Computed values

MgGa2SnN4 (Pmn21) | r²SCAN | mean atomic volume: 12.6 A^3/atom
K4MnCl6 (R-3c) | r²SCAN | mean atomic volume: 28.0 A^3/atom